Simulation summary

Task: estimate the r²SCAN+rVV10 result for Pnnm FeSe2(010) on C2/c Y2MoO6(110).
Answer: W_sep 0.482 J m-2, smallest cross-interface atomic separation 1.95 Å and interfacial dipole shift 0.0386 eV

Task: estimate the r²SCAN+rVV10 result for Ag(001) on Ta-ended ε-TaN-type TaN(0001).
Answer: W_sep 3.51 J m-2, work of adhesion W_ad (at most 2γ_metal) 2.59 J m-2, contact angle (CA) 0 deg and interfacial separation 2.18 Å

Task: estimate the r²SCAN+rVV10 with HSE06 band edges result for F-43m ZnSe(110) on Pbam PbZrO3(001).
Answer: valence band offset ΔE_v (positive if lower in PbZrO3) 1.32 eV and conduction band offset ΔE_c (positive if lower in PbZrO3) 0.132 eV

Q: What does r²SCAN+rVV10 give for I41/amd YVO4(100) on Fm-3m Cs2SnCl6(111)?
A: The W_sep is 0.434 J m-2, the smallest cross-interface atomic separation is 2.91 Å and the interfacial dipole shift is 1.06 eV.

Q: What does r²SCAN+rVV10 give for TaGe2 in P6222?
A: The W_adh with MgO(001) (DFT, r²SCAN+rVV10) is 0.67 J m-2.

Q: What does r²SCAN+rVV10 give for C2/c Li3TaO4(001) on Pm-3m SrTiO3(100)?
A: The W_sep is 1.40 J m-2, the smallest cross-interface atomic separation is 1.94 Å and the interfacial dipole shift is -0.213 eV.

Task: estimate the r²SCAN+rVV10 result for Fm-3m Pt(110) on F-43m CdTe(110) (remark: this method failed a lab check: work of separation).
Answer: W_sep 2.03 J m-2

Q: What does r²SCAN+rVV10 with HSE06 band edges give for the orthorhombic Y3Ge4(001)/trigonal CaMg2As2(0001) interface (remark: this method failed a lab check: a barrier's change between two metals on one substrate)?
A: The electron injection barrier is 0.907 eV and the hole injection barrier is 0.936 eV.

Task: estimate the a dielectric-dependent hybrid with spin–orbit coupling result for BiInO3/Ba0.5Ca0.5SnO3 on PbHfO3(001).
Answer: valence band offset ΔE_v (positive if lower in Ba0.5Ca0.5SnO3) 1.43 eV, theoretical bandgap of BiInO3 3.41 eV and theoretical bandgap of Ba0.5Ca0.5SnO3 3.78 eV

Task: estimate the r²SCAN+rVV10 result for a monoclinic CuAl(001)/orthorhombic Ag3PS4(010) stack (remark: this method failed a lab check: work of separation).
Answer: W_sep 1.34 J m-2

Q: What does r²SCAN with hybrid band edges give for an Al0.6Nb0.4O1.9 gate dielectric on GaN (remark: a learned potential made the glass)?
A: The valence-band offset ΔE_v (barrier for holes) is 1.62 eV.

Task: estimate the HSE06 with r²SCAN's spin-orbit shift result for the 2D heterostructure MoS2/SnS.
Answer: theoretical bandgap of SnS 2.13 eV and theoretical bandgap of MoS2 2.07 eV